Relaxed structures from a DFT study of Cu on Si's site at the Si core of the Frank partial of vacancy type in SiC (P63mc)

They can include metastable forms and reference structures, such as a clean host or a free molecule. Learned potentials proposed many of the starting structures, and made any amorphous part.

The defect in the perfect supercell (C384CuSi383, charge -3), relaxed in r2SCAN:
768
Lattice="15.992 -20.1532 0 15.992 20.1532 0 0 0 12.3107" pbc="T T T"
Cu 15.989 -20.076 0
C 15.991 -18.073 0
Si 17.738 -17.646 0
C 17.796 -15.716 0
Si 15.991 -15.155 0
C 10.659 -13.225 0
C 15.992 -13.232 0
C 21.323 -13.227 0
Si 14.219 -12.603 0
Si 19.542 -12.599 0
C 8.883 -10.701 0
C 14.215 -10.699 0
C 19.547 -10.699 0
Si 10.661 -10.078 0
Si 15.992 -10.081 0
Si 21.322 -10.079 0
C 10.661 -8.187 0
C 15.992 -8.187 0
C 21.324 -8.189 0
Si 7.106 -7.557 0
Si 12.438 -7.559 0
Si 17.769 -7.56 0
Si 23.101 -7.557 0
C 7.11 -5.665 0
C 12.439 -5.663 0
C 17.769 -5.663 0
C 23.1 -5.663 0
Si 5.327 -5.036 0
Si 10.66 -5.039 0
Si 15.993 -5.041 0
Si 21.326 -5.039 0
Si 26.662 -5.032 0
C 5.336 -3.153 0
C 10.663 -3.151 0
C 15.993 -3.151 0
C 21.323 -3.151 0
C 26.656 -3.149 0
Si 3.542 -2.517 0
Si 8.882 -2.519 0
Si 14.215 -2.521 0
Si 19.549 -2.52 0
Si 24.887 -2.516 0
C 30.062 -0.683 0
C 3.559 -0.63 0
C 8.889 -0.625 0
C 14.216 -0.626 0
C 19.545 -0.625 0
C 24.872 -0.624 0
Si 5.313 -0.006 0
Si 10.659 -0.003 0
Si 15.992 -0.002 0
Si 21.325 -0.002 0
Si 26.669 -0.007 0
C 5.332 1.887 0
C 10.663 1.887 0
C 15.993 1.886 0
C 21.322 1.887 0
C 26.653 1.888 0
Si 7.098 2.514 0
Si 12.437 2.517 0
Si 17.77 2.517 0
Si 23.105 2.516 0
Si 28.448 2.51 0
C 7.11 4.412 0
C 12.439 4.412 0
C 17.769 4.412 0
C 23.099 4.412 0
C 28.432 4.419 0
Si 5.325 5.03 0
Si 10.66 5.035 0
Si 15.993 5.036 0
Si 21.326 5.035 0
Si 26.663 5.032 0
C 10.662 6.924 0
C 15.992 6.923 0
C 21.323 6.924 0
Si 8.883 7.555 0
Si 14.215 7.556 0
Si 19.547 7.556 0
Si 24.879 7.555 0
C 8.885 9.45 0
C 14.215 9.447 0
C 19.546 9.448 0
Si 10.661 10.076 0
Si 15.992 10.076 0
Si 21.323 10.075 0
C 10.661 11.961 0
C 15.992 11.956 0
C 21.323 11.96 0
Si 12.44 12.599 0
Si 17.767 12.599 0
C 12.439 14.485 0
C 17.769 14.48 0
Si 15.991 15.133 0
C 15.992 16.995 0
Si 14.215 17.668 0
Si 15.119 -17.646 1.513
Si 13.332 -15.116 1.543
Si 18.656 -15.117 1.533
C 13.321 -13.218 1.539
C 18.661 -13.218 1.543
Si 11.551 -12.596 1.538
Si 16.878 -12.603 1.536
C 11.547 -10.698 1.539
C 16.881 -10.699 1.539
C 22.212 -10.702 1.539
Si 7.996 -10.078 1.539
Si 13.327 -10.081 1.538
Si 18.657 -10.081 1.539
C 7.996 -8.19 1.539
C 13.326 -8.188 1.539
C 18.658 -8.188 1.539
C 23.989 -8.19 1.539
Si 9.772 -7.557 1.539
Si 15.104 -7.56 1.539
Si 20.435 -7.559 1.539
Si 25.768 -7.556 1.538
C 9.774 -5.663 1.539
C 15.104 -5.662 1.539
C 20.435 -5.663 1.539
C 25.766 -5.664 1.538
Si 7.993 -5.038 1.539
Si 13.326 -5.04 1.539
Si 18.659 -5.04 1.539
Si 23.993 -5.037 1.539
C 2.673 -3.167 1.535
C 7.999 -3.151 1.539
C 13.328 -3.151 1.539
C 18.657 -3.151 1.539
C 23.988 -3.151 1.538
C 29.317 -3.168 1.546
Si 6.213 -2.517 1.538
Si 11.549 -2.52 1.539
Si 16.882 -2.521 1.539
Si 22.216 -2.519 1.539
Si 27.557 -2.507 1.539
C 6.226 -0.625 1.539
C 11.553 -0.625 1.539
C 16.881 -0.626 1.539
C 22.208 -0.625 1.539
Si 2.625 -0.016 1.535
Si 7.991 -0.003 1.538
Si 13.326 -0.002 1.539
Si 18.658 -0.002 1.539
Si 23.993 -0.003 1.539
Si 29.344 -0.015 1.507
C 2.667 1.889 1.539
C 7.999 1.887 1.539
C 13.328 1.886 1.539
C 18.657 1.886 1.539
C 23.987 1.887 1.539
C 29.316 1.89 1.54
Si 4.425 2.509 1.538
Si 9.769 2.516 1.539
Si 15.103 2.517 1.539
Si 20.437 2.517 1.539
Si 25.774 2.513 1.537
C 4.448 4.414 1.541
C 9.775 4.412 1.539
C 15.104 4.411 1.539
C 20.434 4.412 1.539
C 25.764 4.413 1.538
Si 7.993 5.034 1.538
Si 13.326 5.036 1.539
Si 18.659 5.036 1.539
Si 23.994 5.034 1.538
C 7.997 6.925 1.539
C 13.327 6.923 1.539
C 18.657 6.923 1.539
C 23.987 6.925 1.539
Si 6.216 7.554 1.539
Si 11.549 7.556 1.539
Si 16.881 7.557 1.539
Si 22.213 7.556 1.539
C 11.55 9.448 1.539
C 16.881 9.447 1.539
C 22.211 9.45 1.539
Si 7.996 10.075 1.539
Si 13.327 10.076 1.539
Si 18.657 10.077 1.539
C 13.326 11.958 1.539
C 18.658 11.959 1.539
Si 15.105 12.599 1.538
Si 20.433 12.597 1.539
C 15.103 14.48 1.539
C 20.438 14.482 1.539
Si 13.331 15.12 1.541
Si 18.655 15.121 1.535
Si 16.879 17.669 1.539
C 15.09 -15.715 1.561
C 27.519 -0.62 1.559
C 0.959 -0.682 1.657
Si 0.018 -0.016 3.039
C 15.991 -18.263 3.078
Si 17.76 -17.644 3.066
C 17.767 -15.735 3.075
Si 15.985 -15.117 3.076
C 10.66 -13.226 3.078
C 15.995 -13.218 3.082
C 21.324 -13.227 3.079
Si 14.217 -12.6 3.076
Si 19.543 -12.597 3.078
C 8.883 -10.701 3.078
C 14.215 -10.698 3.078
C 19.548 -10.698 3.079
Si 10.661 -10.078 3.078
Si 15.993 -10.081 3.077
Si 21.323 -10.079 3.078
C 10.661 -8.188 3.078
C 15.992 -8.188 3.078
C 21.324 -8.188 3.078
Si 7.106 -7.556 3.078
Si 12.438 -7.559 3.078
Si 17.769 -7.559 3.077
Si 23.101 -7.557 3.077
C 7.109 -5.664 3.078
C 12.439 -5.663 3.078
C 17.769 -5.662 3.078
C 23.1 -5.664 3.077
Si 5.326 -5.034 3.076
Si 10.66 -5.039 3.078
Si 15.993 -5.04 3.077
Si 21.326 -5.039 3.077
Si 26.658 -5.035 3.078
C 5.333 -3.152 3.078
C 10.663 -3.151 3.078
C 15.993 -3.151 3.077
C 21.322 -3.151 3.077
C 26.651 -3.152 3.078
Si 3.544 -2.506 3.068
Si 8.882 -2.519 3.078
Si 14.215 -2.521 3.077
Si 19.548 -2.52 3.077
Si 24.882 -2.518 3.079
C 3.583 -0.619 3.084
C 8.889 -0.625 3.078
C 14.217 -0.626 3.077
C 19.544 -0.625 3.078
C 24.863 -0.625 3.084
C 30.204 -0.629 3.078
Si 5.331 -0.003 3.082
Si 10.66 -0.002 3.077
Si 15.992 -0.002 3.077
Si 21.324 -0.002 3.078
Si 26.651 -0.003 3.079
C 5.336 1.889 3.078
C 10.664 1.887 3.078
C 15.993 1.886 3.077
C 21.322 1.887 3.078
C 26.649 1.89 3.081
Si 7.102 2.516 3.078
Si 12.437 2.517 3.078
Si 17.77 2.518 3.077
Si 23.104 2.516 3.077
Si 28.441 2.509 3.067
C 7.111 4.413 3.079
C 12.44 4.412 3.078
C 17.769 4.412 3.078
C 23.099 4.413 3.078
C 28.425 4.415 3.081
Si 5.327 5.031 3.076
Si 10.66 5.035 3.078
Si 15.993 5.036 3.078
Si 21.326 5.036 3.078
Si 26.658 5.032 3.078
C 10.662 6.924 3.078
C 15.992 6.923 3.078
C 21.322 6.924 3.078
Si 8.883 7.555 3.077
Si 14.215 7.556 3.078
Si 19.547 7.557 3.078
Si 24.879 7.555 3.078
C 8.885 9.45 3.078
C 14.215 9.447 3.078
C 19.546 9.449 3.078
Si 10.661 10.075 3.077
Si 15.992 10.077 3.078
Si 21.322 10.076 3.078
C 10.661 11.96 3.078
C 15.992 11.958 3.078
C 21.323 11.961 3.079
Si 12.44 12.596 3.078
Si 17.768 12.6 3.077
C 12.436 14.481 3.08
C 17.768 14.485 3.077
Si 15.987 15.121 3.076
C 15.985 16.986 3.08
Si 14.22 17.636 3.07
Si 15.111 -17.644 4.606
C 15.102 -15.737 4.619
Si 13.329 -15.124 4.615
Si 18.65 -15.123 4.612
C 13.326 -13.226 4.616
C 18.659 -13.225 4.617
Si 11.553 -12.6 4.616
Si 16.881 -12.598 4.616
C 11.549 -10.7 4.616
C 16.882 -10.697 4.618
C 22.212 -10.702 4.617
Si 7.996 -10.078 4.617
Si 13.328 -10.08 4.616
Si 18.658 -10.079 4.617
C 7.996 -8.189 4.617
C 13.326 -8.188 4.617
C 18.658 -8.187 4.617
C 23.988 -8.19 4.617
Si 9.772 -7.558 4.617
Si 15.104 -7.559 4.616
Si 20.435 -7.558 4.616
Si 25.767 -7.557 4.616
C 9.774 -5.663 4.617
C 15.104 -5.662 4.616
C 20.434 -5.663 4.616
C 25.764 -5.666 4.617
Si 7.993 -5.037 4.616
Si 13.327 -5.04 4.616
Si 18.659 -5.04 4.616
Si 23.991 -5.038 4.617
C 7.999 -3.151 4.617
C 13.328 -3.151 4.616
C 18.657 -3.151 4.616
C 23.985 -3.152 4.617
C 29.315 -3.154 4.618
C 2.663 -3.148 4.614
Si 6.214 -2.517 4.615
Si 11.549 -2.52 4.616
Si 16.881 -2.521 4.616
Si 22.214 -2.52 4.617
Si 27.546 -2.517 4.615
C 0.879 -0.618 4.632
C 6.233 -0.624 4.621
C 11.554 -0.625 4.616
C 16.88 -0.626 4.616
C 22.204 -0.625 4.619
C 27.536 -0.625 4.618
Si 2.656 -0.009 4.607
Si 7.997 -0.003 4.619
Si 13.327 -0.002 4.616
Si 18.657 -0.002 4.616
Si 23.987 -0.002 4.618
Si 29.329 -0.007 4.606
C 2.664 1.888 4.615
C 8 1.888 4.617
C 13.329 1.886 4.616
C 18.657 1.887 4.616
C 23.985 1.888 4.618
C 29.317 1.888 4.615
Si 4.434 2.511 4.614
Si 9.771 2.517 4.617
Si 15.104 2.517 4.616
Si 20.436 2.517 4.616
Si 25.77 2.516 4.616
C 4.442 4.413 4.616
C 9.775 4.412 4.617
C 15.104 4.411 4.616
C 20.433 4.412 4.616
C 25.761 4.415 4.617
Si 7.993 5.034 4.617
Si 13.327 5.036 4.616
Si 18.659 5.036 4.616
Si 23.991 5.035 4.617
C 7.997 6.925 4.617
C 13.327 6.923 4.616
C 18.657 6.923 4.617
C 23.987 6.926 4.617
Si 6.217 7.554 4.616
Si 11.549 7.556 4.616
Si 16.881 7.557 4.616
Si 22.212 7.556 4.617
C 11.55 9.448 4.616
C 16.881 9.448 4.616
C 22.211 9.45 4.617
Si 7.996 10.075 4.616
Si 13.327 10.076 4.617
Si 18.657 10.078 4.617
C 13.326 11.958 4.617
C 18.657 11.961 4.617
Si 15.104 12.598 4.617
Si 20.432 12.6 4.616
C 15.102 14.481 4.618
C 20.433 14.49 4.616
Si 13.328 15.118 4.616
Si 18.651 15.124 4.613
Si 16.87 17.648 4.608
C 15.988 -18.261 6.155
Si 17.764 -17.644 6.155
C 17.769 -15.739 6.155
Si 15.989 -15.124 6.155
C 10.661 -13.227 6.155
C 15.993 -13.225 6.155
C 21.324 -13.228 6.155
Si 14.217 -12.601 6.155
Si 19.544 -12.6 6.155
C 8.884 -10.702 6.155
C 14.216 -10.7 6.155
C 19.547 -10.7 6.155
Si 10.662 -10.079 6.155
Si 15.993 -10.079 6.155
Si 21.323 -10.08 6.155
C 10.661 -8.189 6.155
C 15.992 -8.187 6.155
C 21.323 -8.189 6.155
Si 7.105 -7.556 6.155
Si 12.438 -7.559 6.155
Si 17.769 -7.558 6.155
Si 23.101 -7.558 6.155
C 7.107 -5.663 6.155
C 12.439 -5.663 6.155
C 17.769 -5.662 6.155
C 23.099 -5.664 6.155
Si 5.325 -5.034 6.155
Si 10.66 -5.039 6.155
Si 15.993 -5.04 6.155
Si 21.325 -5.039 6.155
Si 26.656 -5.037 6.155
C 10.664 -3.151 6.155
C 15.993 -3.151 6.155
C 21.321 -3.151 6.155
C 26.65 -3.152 6.155
C 5.33 -3.15 6.155
Si 3.543 -2.512 6.155
Si 8.883 -2.519 6.155
Si 14.216 -2.521 6.155
Si 19.547 -2.52 6.155
Si 24.88 -2.519 6.155
C 3.556 -0.622 6.155
C 8.895 -0.625 6.155
C 14.217 -0.625 6.155
C 19.542 -0.625 6.155
C 24.871 -0.625 6.155
C 30.201 -0.624 6.155
Si 0.004 -0.004 6.155
Si 5.326 -0.004 6.155
Si 10.663 -0.002 6.155
Si 15.992 -0.002 6.155
Si 21.321 -0.002 6.155
Si 26.659 -0.003 6.155
C 5.332 1.888 6.155
C 10.665 1.887 6.155
C 15.993 1.886 6.155
C 21.32 1.887 6.155
C 26.651 1.888 6.155
Si 7.102 2.515 6.155
Si 12.438 2.517 6.155
Si 17.77 2.518 6.155
Si 23.102 2.517 6.155
Si 28.439 2.511 6.155
C 7.109 4.413 6.155
C 12.44 4.412 6.155
C 17.769 4.412 6.155
C 23.097 4.414 6.155
C 28.428 4.414 6.155
Si 5.325 5.032 6.155
Si 10.661 5.035 6.155
Si 15.993 5.036 6.155
Si 21.324 5.036 6.155
Si 26.657 5.033 6.155
C 10.662 6.924 6.155
C 15.992 6.923 6.155
C 21.322 6.924 6.155
Si 8.883 7.555 6.155
Si 14.215 7.556 6.155
Si 19.546 7.557 6.155
Si 24.879 7.555 6.155
C 8.885 9.45 6.155
C 14.216 9.447 6.155
C 19.546 9.449 6.155
Si 10.662 10.075 6.155
Si 15.993 10.076 6.155
Si 21.322 10.077 6.155
C 10.661 11.961 6.155
C 15.993 11.958 6.155
C 21.322 11.963 6.155
Si 12.44 12.597 6.155
Si 17.768 12.601 6.155
C 12.436 14.485 6.155
C 17.768 14.489 6.155
Si 15.989 15.122 6.155
C 15.99 17 6.155
Si 14.216 17.638 6.155
Si 15.111 -17.644 7.704
C 15.102 -15.737 7.691
Si 13.329 -15.124 7.695
Si 18.65 -15.123 7.698
C 13.326 -13.226 7.694
C 18.659 -13.225 7.693
Si 11.553 -12.6 7.695
Si 16.881 -12.598 7.694
C 11.549 -10.7 7.694
C 16.882 -10.697 7.693
C 22.212 -10.702 7.694
Si 7.996 -10.078 7.694
Si 13.328 -10.08 7.694
Si 18.658 -10.079 7.693
C 7.996 -8.189 7.694
C 13.327 -8.188 7.694
C 18.658 -8.187 7.694
C 23.988 -8.19 7.694
Si 9.772 -7.558 7.694
Si 15.104 -7.559 7.694
Si 20.435 -7.558 7.694
Si 25.767 -7.557 7.694
C 9.774 -5.663 7.694
C 15.104 -5.662 7.694
C 20.434 -5.663 7.694
C 25.764 -5.666 7.694
Si 7.993 -5.037 7.694
Si 13.327 -5.04 7.694
Si 18.659 -5.04 7.694
Si 23.991 -5.038 7.694
C 7.999 -3.151 7.693
C 13.328 -3.151 7.694
C 18.657 -3.151 7.694
C 23.985 -3.152 7.694
C 29.315 -3.154 7.692
C 2.663 -3.148 7.696
Si 6.214 -2.517 7.695
Si 11.549 -2.52 7.694
Si 16.881 -2.521 7.694
Si 22.214 -2.52 7.694
Si 27.546 -2.517 7.695
C 0.879 -0.618 7.679
C 6.233 -0.624 7.689
C 11.554 -0.625 7.695
C 16.88 -0.626 7.694
C 22.204 -0.625 7.692
C 27.536 -0.625 7.692
Si 2.656 -0.009 7.704
Si 7.997 -0.002 7.692
Si 13.327 -0.002 7.695
Si 18.657 -0.002 7.695
Si 23.987 -0.002 7.692
Si 29.329 -0.007 7.705
C 2.664 1.888 7.695
C 8 1.888 7.693
C 13.329 1.886 7.694
C 18.657 1.887 7.694
C 23.985 1.888 7.693
C 29.317 1.888 7.695
Si 4.434 2.511 7.696
Si 9.771 2.517 7.694
Si 15.104 2.518 7.694
Si 20.436 2.517 7.694
Si 25.77 2.516 7.695
C 4.442 4.413 7.694
C 9.775 4.412 7.694
C 15.104 4.411 7.694
C 20.433 4.412 7.694
C 25.761 4.415 7.693
Si 7.993 5.034 7.694
Si 13.327 5.036 7.694
Si 18.659 5.036 7.694
Si 23.991 5.035 7.694
C 7.997 6.925 7.694
C 13.327 6.923 7.694
C 18.657 6.923 7.694
C 23.987 6.926 7.694
Si 6.217 7.554 7.694
Si 11.549 7.556 7.694
Si 16.881 7.557 7.694
Si 22.212 7.556 7.694
C 11.55 9.448 7.694
C 16.881 9.448 7.694
C 22.211 9.45 7.694
Si 7.996 10.075 7.694
Si 13.327 10.076 7.694
Si 18.657 10.078 7.694
C 13.326 11.958 7.694
C 18.657 11.961 7.694
Si 15.104 12.598 7.693
Si 20.432 12.6 7.694
C 15.102 14.481 7.692
C 20.433 14.49 7.694
Si 13.328 15.118 7.695
Si 18.651 15.125 7.697
Si 16.87 17.648 7.702
C 15.991 -18.263 9.232
Si 17.76 -17.645 9.245
C 17.767 -15.735 9.236
Si 15.985 -15.117 9.235
C 10.66 -13.226 9.233
C 15.995 -13.218 9.229
C 21.324 -13.227 9.232
Si 14.217 -12.6 9.235
Si 19.543 -12.597 9.232
C 8.883 -10.701 9.233
C 14.215 -10.698 9.232
C 19.548 -10.698 9.231
Si 10.661 -10.078 9.233
Si 15.993 -10.081 9.233
Si 21.323 -10.079 9.233
C 10.661 -8.188 9.232
C 15.992 -8.188 9.233
C 21.324 -8.188 9.233
Si 7.106 -7.556 9.233
Si 12.438 -7.559 9.233
Si 17.769 -7.559 9.233
Si 23.101 -7.557 9.233
C 7.109 -5.664 9.232
C 12.439 -5.663 9.233
C 17.769 -5.662 9.233
C 23.1 -5.664 9.233
Si 5.326 -5.034 9.235
Si 10.66 -5.039 9.233
Si 15.993 -5.04 9.233
Si 21.326 -5.039 9.233
Si 26.658 -5.035 9.233
C 5.333 -3.152 9.232
C 10.663 -3.151 9.233
C 15.993 -3.151 9.233
C 21.322 -3.151 9.233
C 26.651 -3.152 9.232
Si 3.544 -2.506 9.242
Si 8.882 -2.519 9.233
Si 14.215 -2.521 9.233
Si 19.548 -2.52 9.233
Si 24.882 -2.518 9.232
C 3.583 -0.619 9.227
C 8.889 -0.625 9.233
C 14.217 -0.626 9.233
C 19.544 -0.625 9.233
C 24.863 -0.625 9.226
C 30.204 -0.629 9.232
Si 5.331 -0.003 9.229
Si 10.66 -0.002 9.233
Si 15.992 -0.002 9.233
Si 21.324 -0.002 9.233
Si 26.651 -0.003 9.232
C 5.337 1.889 9.232
C 10.664 1.887 9.233
C 15.993 1.886 9.233
C 21.322 1.887 9.233
C 26.649 1.89 9.229
Si 7.102 2.516 9.233
Si 12.437 2.517 9.233
Si 17.77 2.518 9.233
Si 23.104 2.516 9.233
Si 28.441 2.509 9.243
C 7.111 4.414 9.232
C 12.44 4.412 9.233
C 17.769 4.412 9.233
C 23.099 4.413 9.233
C 28.425 4.415 9.23
Si 5.327 5.031 9.234
Si 10.66 5.035 9.233
Si 15.993 5.036 9.233
Si 21.326 5.036 9.233
Si 26.658 5.032 9.232
C 10.662 6.924 9.233
C 15.992 6.923 9.233
C 21.322 6.924 9.233
Si 8.883 7.555 9.233
Si 14.215 7.556 9.233
Si 19.547 7.557 9.233
Si 24.879 7.555 9.233
C 8.885 9.45 9.233
C 14.215 9.447 9.233
C 19.546 9.449 9.232
Si 10.661 10.075 9.233
Si 15.992 10.077 9.233
Si 21.322 10.076 9.232
C 10.661 11.96 9.233
C 15.992 11.958 9.232
C 21.323 11.961 9.232
Si 12.44 12.596 9.232
Si 17.768 12.6 9.233
C 12.436 14.481 9.231
C 17.768 14.485 9.233
Si 15.987 15.121 9.234
C 15.985 16.986 9.23
Si 14.22 17.636 9.24
Si 0.018 -0.016 9.272
C 15.09 -15.715 10.749
C 0.959 -0.682 10.654
Si 15.119 -17.645 10.797
Si 13.332 -15.116 10.767
Si 18.657 -15.117 10.777
C 13.321 -13.218 10.771
C 18.661 -13.218 10.768
Si 11.551 -12.596 10.773
Si 16.878 -12.603 10.774
C 11.547 -10.698 10.772
C 16.881 -10.699 10.772
C 22.212 -10.702 10.772
Si 7.996 -10.078 10.772
Si 13.327 -10.081 10.772
Si 18.657 -10.081 10.771
C 7.996 -8.19 10.771
C 13.326 -8.188 10.772
C 18.658 -8.188 10.772
C 23.989 -8.19 10.772
Si 9.771 -7.558 10.771
Si 15.104 -7.56 10.772
Si 20.435 -7.559 10.772
Si 25.768 -7.556 10.772
C 9.774 -5.663 10.771
C 15.104 -5.662 10.772
C 20.435 -5.663 10.772
C 25.766 -5.664 10.772
Si 7.993 -5.038 10.772
Si 13.326 -5.04 10.772
Si 18.659 -5.04 10.772
Si 23.993 -5.037 10.772
C 2.673 -3.167 10.775
C 7.999 -3.151 10.771
C 13.328 -3.151 10.772
C 18.657 -3.151 10.772
C 23.988 -3.151 10.772
C 29.317 -3.168 10.764
Si 6.213 -2.517 10.772
Si 11.549 -2.52 10.772
Si 16.882 -2.521 10.772
Si 22.216 -2.519 10.772
Si 27.557 -2.507 10.771
C 6.226 -0.625 10.772
C 11.553 -0.625 10.772
C 16.881 -0.626 10.772
C 22.208 -0.625 10.771
C 27.519 -0.62 10.752
Si 2.625 -0.016 10.775
Si 7.991 -0.003 10.772
Si 13.326 -0.002 10.772
Si 18.658 -0.002 10.772
Si 23.993 -0.003 10.772
Si 29.344 -0.015 10.803
C 2.667 1.889 10.771
C 7.999 1.887 10.772
C 13.328 1.886 10.772
C 18.657 1.886 10.772
C 23.987 1.887 10.771
C 29.316 1.89 10.771
Si 4.426 2.509 10.772
Si 9.769 2.516 10.772
Si 15.103 2.517 10.772
Si 20.437 2.517 10.772
Si 25.774 2.513 10.773
C 4.448 4.414 10.77
C 9.775 4.412 10.772
C 15.104 4.411 10.772
C 20.434 4.412 10.772
C 25.764 4.413 10.772
Si 7.993 5.034 10.772
Si 13.326 5.036 10.772
Si 18.659 5.036 10.772
Si 23.994 5.034 10.772
C 7.997 6.925 10.772
C 13.327 6.923 10.772
C 18.657 6.923 10.772
C 23.987 6.925 10.772
Si 6.216 7.554 10.772
Si 11.549 7.556 10.772
Si 16.881 7.557 10.772
Si 22.213 7.556 10.772
C 11.55 9.448 10.772
C 16.881 9.447 10.772
C 22.211 9.45 10.771
Si 7.996 10.075 10.772
Si 13.327 10.076 10.772
Si 18.657 10.077 10.772
C 13.326 11.958 10.772
C 18.658 11.959 10.771
Si 15.105 12.599 10.773
Si 20.433 12.597 10.772
C 15.103 14.48 10.772
C 20.438 14.482 10.771
Si 13.331 15.12 10.769
Si 18.655 15.121 10.775
Si 16.879 17.669 10.771
